Computed values

SnSi8C in No. 160, (11-20) face, 3.8 Å thick | GGA-PBEsol | theoretical direct gap E_g,dir: 0.661 eV
DyRu3B2 in No. 191 | HSE06 | density of states within about 0.4 eV of the Fermi energy: 0.413 states/eV per atom | DOS spin polarization near E_F: 27.86 % | maximum spin magnetic moment on a single atom: 5.147 μ_B
LiNbO3-type ZnGeO3 in R3c | r2SCAN0 | theoretical widest band gap in the vicinity of the Fermi level: 4.919 eV | theoretical energy of the lowest unoccupied state relative to the highest occupied state: 4.919 eV
Ru4Ir4Ni in No. 139 | GGA-PBEsol | density of states within about 0.2 eV of the Fermi energy: 0.866 states/eV per atom | Voigt–Reuss–Hill shear modulus: 212.8 GPa | modulus of elasticity (Hill average): 530.1 GPa | second-order elastic constant C11: 656.2 GPa | second-order elastic constant C12: 162.8 GPa | second-order elastic constant C13: 230.5 GPa
Ti4ZnGeC2 in No. 187, N_C defect, on 1 of 8 sublattice sites | r²SCAN | unit cell dimension a: 3.061 Å | c-axis length: 13.22 Å | average bond length at the dopant site (6 nearest neighbors): 2.095 Å | relative change in volume per atom: -0.663 %
Sr4Mg3Zn2, (110) film, about 8 Å thick (on the ordered crystal's own axes), with Cd for the outermost Zn | HSE06 | density of states within about 0.2 eV of the Fermi energy: 0.810 states/eV per atom
Mg2C3 in No. 12, (100) face, 4.7 Å thick | r2SCAN+D3(BJ) (remark: doubtful: it includes the strain energy of another functional's geometry) | E_surf: 1.64 J/m2
Cs2Sn2O3 in No. 166, V_Cs⁰ defect (site 1 of 2), 28-atom cell, chemical potentials of the pure elements | rMS-RPBEl (remark: doubtful: it includes the strain energy of another functional's geometry) | E_form: 2.26 eV
InGa3Sb4 in R3m, neutral Sb vacancy (site 1 of 8), 48-atom cell, from the pure elements | MACE-MPA-0 (machine-learned potential) | E_form: 2.31 eV
Nb3Cu2 in No. 139, Hf_Nb defect (next to 2 Cu and 12 Nb), on 1 of 15 sublattice sites | r²SCAN | unit cell dimension a: 3.288 Å | c-axis length: 14.59 Å | average bond length at the dopant site (14 nearest neighbors): 2.996 Å | relative change in volume per atom: 0.826 %
Ti4NiAl7 in No. 71, B_i⁰ defect, 36-atom cell, chemical potentials of the pure elements | r²SCAN | E_form: 0.46 eV
V2Ru, thin (0001)-oriented layer, film thickness ~13 Å, {111}-oriented with respect to the parent cubic axes, Cr in place of the outermost V | HSE06 | density of states within about 0.2 eV of the Fermi energy: 0.437 states/eV per atom